First-principles data

[PBEsol] Σ25 (534)[11-2] symmetric tilt grain boundary in diamond-cubic Si (remark: from thin grains and few k-points, so it can be tenths of an eV off): energy of the highest occupied state relative to the bulk valence-band top = 0.00 eV, lowest unoccupied level with respect to the bulk conduction band bottom = 0.21 eV
[r²SCAN] Σ5 (430)/(100)[001] asymmetric tilt grain boundary in rock-salt MgO (remark: from thin grains and few k-points, so it can be tenths of an eV off; the two grains' band edges are offset, which narrows the gap): energy of the highest occupied state relative to the bulk valence-band top = 0.00 eV, lowest unoccupied level with respect to the bulk conduction band bottom = -1.51 eV